Computed values

formula & space group & method & plasma energy ħω_p [eV] & square root of the mean-square Fermi velocity [×10⁵ m/s] & interconnect figure of merit ρλ [×10⁻¹⁶ Ω m²] & plasma frequency along the direction where it is lowest [eV] & ħω_p (max) [eV] & best-axis ρλ [×10⁻¹⁶ Ω m²] \\
\hline
monoclinic Zr2Co2Ni & C2/c & r2SCAN meta-GGA & 2.04 & 1.66 & 21.8 & 1.68 & 2.26 & 18.6 \\